Simulation summary

| Crystal | System | Theory | Remark | E_act vs. separately adsorbed reactants [eV] |
|---|---|---|---|---|
| Ti(CH3)(NH2)Cl3 + H → Ti(NH2)Cl3 + CH4 reaction with all species adsorbed on N/Ti-terminated TiN(100) | - | optB88-vdW//rev-vdW-DF2 | the same calculation in rev-vdW-DF2 missed its lab check | 1.32 |
| the reaction MoO2(CH3)Br* + H* → MoO2Br* + CH4* on Mo(321) | - | RPBE//rev-vdW-DF2 | only an estimate, as no saddle converged | 1.44 |
| elementary step cyclo[CH2CHCHCHCHCHCHCH]* + O* -> cyclo[CHCHCHCHCHCHCHCH]* + OH* on the Cu(111) surface | - | RPBE//rev-vdW-DF2 | - | 0.44 |
| reaction Ru(C2H5)Cp(CO)2* + H* → RuCp(CO)2* + C2H6* on Ru(0001) precovered with 7.5 H per nm² | supercell area of 1.59 nm² | RPBE//rev-vdW-DF2 | the path may rise further; only an estimate, as no saddle converged | 1.05 |
| reaction RhCp(CO)2* + H* → Rh(CO)2* + CpH* on Rh(111) precovered with 5.1 H per nm² | supercell area of 1.57 nm² | r2SCAN+rVV10//rev-vdW-DF2 | the same calculation in rev-vdW-DF2 missed its lab check on clean surfaces' barriers; only an estimate, as no saddle converged; the slab's lower magnetic state isn't used | 1.72 |
| reaction Ni(tmeda)* + O* → Ni(CH3N(CH3)CH2CHN(CH3)CH3)* + OH* on Ni(111) | tmeda: tetramethylethylenediamine | r2SCAN+rVV10//rev-vdW-DF2 | the same calculation in rev-vdW-DF2 missed its lab check; a lower minimum lies just before the saddle | 1.44 |
| reaction W(Cp)* + H* → W* + CpH* on W(110) | - | r2SCAN+rVV10//rev-vdW-DF2 | the same calculation in rev-vdW-DF2 missed its lab check; the saddle is only one stage's, and another may be higher; DFT didn't follow the whole path | 1.73 |
| Langmuir–Hinshelwood reaction of Ta(NH)Cl* with H* yielding Ta(NH)* and HCl* on N-terminated epsilon-TaN(10-11) | - | RPBE//rev-vdW-DF2 | freeing the products takes more than this barrier; probably too high; only an estimate, as no saddle converged; a reactant or product has no intact minimum | 3.32 |
| elementary step CCHCHCCCH2CC* + O* → CCHCHCCCHCC* + OH* on Ir(211) | - | r2SCAN+rVV10//rev-vdW-DF2 | the same calculation in rev-vdW-DF2 missed its lab check | 1.74 |
| elementary step CHCHC(CHC)CHC* + O* → CCHC(CHC)CHC* + OH* on Co(0001) | - | rev-vdW-DF2 | this method missed its lab check | 1.26 |
| the reaction Mo(OH)Cl4* + H* → MoCl4* + H2O* on Si-terminated tetragonal MoSi2(112) | - | RPBE//rev-vdW-DF2 | the surface itself rearranges; the saddle is only one stage's, and another may be higher; DFT didn't follow the whole path | 1.63 |
| conversion of adsorbed AlH(CH3)2 and adsorbed RuCl4 into adsorbed AlH(CH3)2Cl and adsorbed RuCl3 on Al-terminated RuAl(100) | - | rev-vdW-DF2 | this method missed its lab check | 0.54 |
| the reaction Ta(CH3)3Cl2* + SiI3* → Ta(CH3)3Cl* + SiClI3* on Si-terminated TaSi2(10-12) | - | r2SCAN+rVV10//rev-vdW-DF2 | the same calculation in rev-vdW-DF2 missed its lab check | 2.01 |
| the reaction Ti(CH3CH(CH3)O)4* + H* → Ti(CH3CH(CH3)O)3* + CH3CH(CH3)OH* on Si-terminated C49-TiSi2(021) (axes a < c < b) | - | r2SCAN+rVV10//rev-vdW-DF2 | the same calculation in rev-vdW-DF2 missed its lab check; the saddle is only one stage's, and another may be higher; a lower path, on which other bonds change too, may exist; DFT didn't follow the whole path | 2.28 |
| conversion of adsorbed Al(C2H5)3Cl and adsorbed Ti(CH3)Cl2 into adsorbed Al(C2H5)2Cl and adsorbed Ti(C2H5)(CH3)Cl2 on Al-terminated Al3Ti(110) | - | r2SCAN+rVV10//rev-vdW-DF2 | the same calculation in rev-vdW-DF2 missed its lab check; may include the slab's own magnetism; the saddle is only one stage's, and another may be higher; the barrier may be too low, as DFT didn't follow the whole path; DFT didn't follow the whole path | 0.52 |
| surface reaction AlH(CH3)2Cl(ads) + ScCl2(ads) → AlH(CH3)Cl(ads) + Sc(CH3)Cl2(ads) on Al/Sc-terminated Al3Sc(111) | - | r2SCAN+rVV10//rev-vdW-DF2 | the same calculation in rev-vdW-DF2 missed its lab check; the saddle is only one stage's, and another may be higher; the barrier may be too low, as DFT didn't follow the whole path; DFT didn't follow the whole path | 0.39 |